Compound; System; Theory; Remark; Core-level N 1s binding-energy shift (relative to N bonded to 2 N in gaseous benzotriazole) [eV]
dried amorphous SiO2, with strained, exposed Si and 1.4 free OH per nm²; N atom (bonded to 2 N) of intact adsorbed benzotriazole, coverage 0.69 per nm²; PBEsol ΔSCF on r2SCAN+rVV10 geometries; "not checked against measurements; one small patch, and a learned potential made the glass; the surface is metastable, as it has a lower form; less sure, as electrons probably drifted into a level that the hole pulls down"; 1.58